Simulation summary

We ran DFT (PBE) on Mn2Cd3Ga7 [C2/m] and found that its largest local magnetic moment (spin contribution) is 1.530 Bohr magnetons.